Computed values

We ran optB86b-vdW on AlSiTe (space group R-3m) and found that its enthalpy of formation is -0.24 eV/atom.